Calculated properties

At the HISS level, O vacancy with added S near the amorphous HfO2/amorphous InGa3Zn2O8 interface (a-HfO2 side of interface 1, d = 0.2 Å) (remark: one site in one model; the glass itself may hold the carrier; the passivant doesn't stay bonded at the defect; the defect moves or rebonds away from this site; includes a wider rearrangement of the stack; an unsure charge correction; the same calculation in HSE06 missed its lab check) shows a thermodynamic transition level ε(+6/+4) relative to the valence band maximum of amorphous InGa3Zn2O8 of 3.22 eV.
At the TASK on r2SCAN geometries level, AlSb:S (F-43m, [S] = 1.1×10²¹ cm⁻³, 6.25% of the Sb sublattice) (ordered neutral dopants, r2SCAN+rVV10 lattice parameters of the pristine host, spin-orbit coupling neglected) (remark: not checked against measurements; the band is ill-defined, so it's taken as rigid; dopant states pin the Fermi level, so the carrier count is an estimate) shows a Fermi energy measured from the bottom of the conduction band of 0.258 eV.
According to RPBE//r2SCAN+rVV10, the reaction HCl(g) → HCl(surface, split or whole) on surface formed by adsorbing HCl on bare rutile GeO2(110) at an areal density of 8.4 nm⁻² (1.07 nm^2 surface supercell) (remark: not checked against measurements; sensitive to the slab's thickness) has an average reaction energy from zero to this coverage of -0.21 eV and an average reaction energy from 5.6 per nm² to this coverage of 0.12 eV.
At the rev-vdW-DF2 level, the band of the antisymmetric N-C stretch of CH3 bonded to N (3 modes per cell) at the reacting site after the step Mg-O-H* + Hf(NMe2)4 → Mg-O-Hf(NMe2)3* + HNMe2 (earlier: MgCp2 binds at O-H and loses Cp as CpH, then H2O replaces the grafted group's Cp with OH, releasing CpH) on α-cristobalite SiO2(101) surface with 4.9 single silanol groups per nm² (supercell cross-section 1.6 nm²) (remark: the product may have lower forms) shows a mean internuclear distance r of the bonds taking part in the stretch of 1.460 Å.
According to r2SCAN+rVV10, an isolated Zr adatom at a close-packed step edge of Rh(100) (remark: this method missed its lab check on barriers; the program warned about an electronic state; the slab's magnetism may be an artefact) has an E_d on the upper terrace (hop mechanism) of 0.793 eV, a migration barrier along the step bottom, by hopping of 0.574 eV, a step-descent barrier by hopping, from the upper step edge of 1.515 eV, a ΔE_ES for the hopping mechanism, E_TS(descent) − E_TS(terrace) of 0.996 eV, an E_a for step descent by exchange (initial state at the upper step edge) of 0.880 eV and an ESB for descent by exchange (descent transition state relative to terrace transition state) of 0.361 eV.
At the transition-state theory with Eckart tunneling on PW6B95-D3(BJ)//ωB97X-D3(BJ) level, the gas-phase reaction MoH2Cp2 + Si(NH2)4 → MoH(NHSi(NH2)3)Cp2 + H2 (second reactant: a molecular model of an amino group; surface modeled: silicon nitride) (remark: not checked against measurements) shows a decadic logarithm of the reaction rate constant in cm³ per molecule per second at 100 °C in the high-pressure limit of -53.9, a decadic logarithm of the reaction rate constant in cm³ per molecule per second at 200 °C in the high-pressure limit of -45.7, a decadic logarithm of the reaction rate constant in cm³ per molecule per second at 300 °C in the high-pressure limit of -40.3 and a decadic logarithm of the reaction rate constant in cm³ per molecule per second at 400 °C in the high-pressure limit of -36.5.
At the RPBE//rev-vdW-DF2 level, the reaction Ru(tmm)(CO)3* → Ru(CH2C(CH)CH2)(CO)3* + H* on Ru(10-15) precovered with 8.9 NH per nm² (1.69 nm² cell, tmm: trimethylenemethane) shows a TS energy vs. gas-phase reactant of 2.47 eV and a coverage-induced shift of the transition-state energy from its clean-surface value, both relative to the gas phase of 3.86 eV.
According to r2SCAN on HSE06 geometries, a substitutional Y dopant in C (Fd-3m, No. 227) (charge +2, spin 3/2, about C3v symmetry, nucleus: C with 3 C at 1.50 Å and 1 Y at 2.05 Å, 3.13 Å from the atom with the most spin) (remark: the ground state is unsure) has a Voronoi spin population of the atom of 0.102 electrons.
At the rev-vdW-DF2 level, the band of the antisymmetric C-H stretch of CH2 bonded to C and Ir (one mode per cell) at the reacting site after the step ZnEt* → Zn* + Et* (earlier: ZnEt2 dissociates at its bond to Et) on clean (111) surface of iridium (supercell cross-section 1.0 nm²) (remark: not checked against measurements; the product may have lower forms) shows a surface-normal component of the infrared intensity per cell of 0.0 km/mol.
According to PBEsol on HSE06 geometries, a complex of substitutional In on the Ga site and substitutional Be on the Ga site in β-Ga2O3 (C2/m, No. 12) (charge 0, spin 1/2, on the Ga site with 4 O at a mean 1.84 Å and the Ga site with 6 O at a mean 2.00 Å, about C1 symmetry, nucleus: O with 1 Be at 1.84 Å, 1 Ga at 2.10 Å and 1 In at 2.22 Å, with the most spin) has an isotropic hyperfine parameter a for ¹⁷O of -24.3 MHz, a ¹⁷O dipolar hyperfine coupling T (A∥ = a_iso + 2T) of -89.4 MHz, a ¹⁷O nuclear quadrupole coupling e²Qq/h of -7.82 MHz and a Voronoi spin population of the atom of 0.617 electrons.
According to r2SCAN+rVV10, In on P's site in free-standing monolayer phosphorene (remark: such values missed their lab check) has an E(0/-1) - E_VBM of 1.22 eV, an E_CBM - E(0/-1) of -0.18 eV and a (0/-1) charge transition level relative to the vacuum level of -3.98 eV.
At the RPBE on rescaled r2SCAN geometries level, an additional O atom in a-Pd80Si20 (average over simulation cells, zero-point energy not included) (remark: not checked against measurements; a learned potential made the glass) shows a solution energy E_s per dissolved atom at the energetically preferred site, from O2 gas (spin S = 1) of -0.39 eV.
According to PBEsol on r2SCAN geometries, Na on Ru's site in amorphous Ru80P20 (mean over sites) (remark: not checked against measurements; a learned potential made the glass; only 1 site gave a value; sites were chosen for an easy hop of the host's atom) has an energy barrier for hopping into an adjacent Ru vacancy of 0.22 eV.
At the r2SCAN+rVV10 level, the 6-cation-layer free-standing (0001) slab of hexagonal wurtzite GaN (P63mc) (OH⁻/H⁺ adsorbed on the positive/negative polar surface, 4 of each per 2×2 supercell of area 35 Å²) (remark: not checked against measurements; the relaxation didn't fully converge) shows an average cation–NH bond length for 3-fold coordinated NH on the positive polar surface of 2.01 Å and a Bader charge averaged over NH species bonded to 3 cations at the surface with positive bound charge of -1.03 e.
At the DFT-PBEsol level, the band of the O-H stretch of hydrogen-bonded OH bonded to two Al (3 modes per cell) at the reacting site after the step O-H* + SiCl4 → O-SiCl3* + HCl on hydroxylated α-Al2O3(0001) surface with 15.3 bridging OH groups per nm² (supercell cross-section 1.4 nm²) (remark: the product may have lower forms) shows a mean internuclear distance r of the bonds taking part in the stretch of 0.973 Å.
At the PBEsol ΔSCF on r2SCAN geometries level, a complex of substitutional S on the O site and substitutional S on the O site in m-HfO2 (charge +2, on the O site with 3 Hf at 2.04 to 2.14 Å, atom: Hf with 6 O at 2.01 to 2.86 Å and 2 S at 2.42 to 2.49 Å, 2.4 Å from the defect) (remark: such values missed their lab check, which had only other elements; the frozen core may make Hf's shifts 10 to 20% too large) shows a binding-energy shift of the Hf 4f photoemission peak from its position in the defect-free material of 0.11 eV.